Formula & Symmetry & Case & observed & Theory & Remark & Result \\
\hline
ordered In0.5Al0.5As0.5Sb0.5 & R3m, no. 160 & using the GaAlAsSb cell parameters & - & PBE+SOC & - & N(EF) 0.023 states/eV per atom \\
PtCoGeSi & Pmn21 & - & - & r²SCAN+rVV10 & - & N(EF) 0.158 states/eV per atom \\
AlInYSb3 & I4mm, no. 107 & - & - & DFT (PBEsol) & - & N(EF) 0.462 states/eV per atom \\
SrSc2NbO6 & R32 & at 6 GPa & - & DFT (PBEsol) & - & N(EF) 0.599 states/eV per atom \\
bcc Fe & - & - & shear modulus = 84 GPa (α, bcc), Young's modulus = 200 GPa (bcc, average), C11 = 226 GPa (α, 298 K) & SCAN & - & N(EF) 0.889 states/eV per atom; average electron speed at the Fermi level 4.092 10⁵ m/s; DOS spin polarization near EF -70.05 %; Hill-averaged shear modulus GH 24.04 GPa; Young's modulus E in the Hill approximation 68.99 GPa; C11 191.0 GPa \\
NbSrO3 & Pm-3m, no. 221 & - & - & DFT (LDA) & - & N(EF) 0.233 states/eV per atom \\
Mn7VC2 & P4/mmm, no. 123 & - & - & vdW-DF-C09 & doubtful & N(EF) 0.850 states/eV per atom; highest spin moment of any atom 2.456 Bohr magnetons \\
Si4Ge3C & P-43m, no. 215 & (001) in-plane biaxial strain of -3% & - & DFT (r2SCAN) & - & N(EF) 0.034 states/eV per atom; energy relative to the unstrained structure 21.54 meV/atom; mean biaxial stress (tension positive) -6.638 GPa \\
NiSi2 & Fm-3m & +3% biaxial strain in the (111) plane & - & DFT (PBEsol) & - & N(EF) 0.320 states/eV per atom; average electron speed at the Fermi level 6.469 10⁵ m/s; mean biaxial stress (tension positive) 7.769 GPa \\
NbTiSe4 & Cmmm, no. 65 & - & - & DFT (PBEsol) & - & N(EF) 0.513 states/eV per atom \\
ordered TiSeS0.5Te0.5 & P3m1, no. 156 & at a pressure of 8 GPa & - & LDA (VWN) & - & N(EF) 0.830 states/eV per atom \\
TaZrC2 & R-3m, no. 166 & - & - & DFT (LDA) & - & N(EF) 0.291 states/eV per atom; average electron speed at the Fermi level 7.688 10⁵ m/s \\
Al2Ti4CN & P-3m1, no. 164 & at a pressure of 5 GPa & - & DFT (LDA) & - & N(EF) 0.478 states/eV per atom \\
ScBP2 & P3m1 & - & - & DFT (r2SCAN) & - & N(EF) 0.545 states/eV per atom; average electron speed at the Fermi level 2.707 10⁵ m/s \\
ordered AuCuIn0.5Al0.5 & P-6m2, no. 187 & - & - & DFT (PBEsol) & - & N(EF) 0.195 states/eV per atom \\
GeSb & F-43m & - & - & DFT (LDA) & - & N(EF) 1.166 states/eV per atom; average electron speed at the Fermi level 4.702 10⁵ m/s \\
Sn4Pt4YLa & P4mm, no. 99 & - & - & DFT (r2SCAN) & - & N(EF) 0.460 states/eV per atom \\
Ti2Se3Te & P3m1 & -1% biaxial strain in the (0001) plane & - & DFT (LDA) & - & N(EF) 0.462 states/eV per atom; energy relative to the unstrained structure 1.737 meV/atom; mean biaxial stress (tension positive) -1.168 GPa \\
TiTa & Cmmm & - & - & LDA+SOC & - & N(EF) 1.699 states/eV per atom; average electron speed at the Fermi level 3.587 10⁵ m/s \\
RuTaC2 & P-6m2, no. 187 & at a pressure of 3 GPa & - & DFT (PBE) & - & N(EF) 0.675 states/eV per atom; average electron speed at the Fermi level 2.413 10⁵ m/s \\
CoSb6Te2 & P-62m, no. 189 & - & - & DFT (LDA) & - & N(EF) 0.627 states/eV per atom \\
ZnNiLa2S6 & R-3, no. 148 & - & - & DFT (PBEsol) & - & N(EF) 0.429 states/eV per atom \\
B11 CuTi & - & (100) in-plane biaxial strain of +1% & - & DFT (PBE) & - & N(EF) 0.627 states/eV per atom; average electron speed at the Fermi level 3.908 10⁵ m/s \\
TiSnSe4 & P2/m & - & - & rVV10 & - & N(EF) 0.323 states/eV per atom \\
ZnCuH3 & Pm-3m, no. 221 & at a pressure of 12 GPa & - & r²SCAN+D3(BJ) & - & N(EF) 0.168 states/eV per atom \\
ordered Pb3P0.5As1.5 & R-3m, no. 166 & - & - & DFT (LDA) & doubtful & N(EF) 0.159 states/eV per atom \\
PO2 & Fm-3m & - & - & DFT (LDA) & - & N(EF) 0.360 states/eV per atom; average electron speed at the Fermi level 5.116 10⁵ m/s \\
PbMg & R-3m, no. 166 & using the InPb cell parameters & - & DFT (PBEsol) & - & N(EF) 0.464 states/eV per atom; Hill-averaged shear modulus GH 8.13 GPa; Young's modulus E in the Hill approximation 22.05 GPa; C11 49.90 GPa; C12 21.51 GPa; C13 16.58 GPa \\
TiPS3 & - & sheet & - & DFT (LDA) & doubtful & N(EF) 0.696 states/eV per atom; highest spin moment of any atom 0.000 Bohr magnetons; DOS spin polarization near EF 40.79 % \\
Hf3Ti3AuAl2 & Amm2 & - & - & DFT (LDA) & - & N(EF) 0.916 states/eV per atom \\
CoB & Pnma, no. 62 & - & - & DFT (PBE) & - & N(EF) 0.103 states/eV per atom \\
Mn2AsBr & P3m1, no. 156 & using the Mn2PBr cell parameters & - & rVV10 & - & N(EF) 0.488 states/eV per atom; average electron speed at the Fermi level 1.530 10⁵ m/s \\